Compound, Symmetry, Method, Result
Gd6PtAu2, P-62m, DFT (PBE), total magnetic moment per atom 5.12 Bohr magnetons per atom
ordered Ba2.5Ca0.5SiO5, C2, G0W0@r2SCAN, smallest vertical quasi-particle gap at the G₀W₀ level with an r²SCAN reference 5.78 eV; difference between the direct and fundamental band gaps (G0W0 from r2SCAN) 0.01 eV
MnCs2F3, C2/m, r2SCAN+U, mean atomic volume 29.8 Å³/atom
KVH3, P63/mmc, r2SCAN meta-GGA, mean atomic volume 14.6 Å³/atom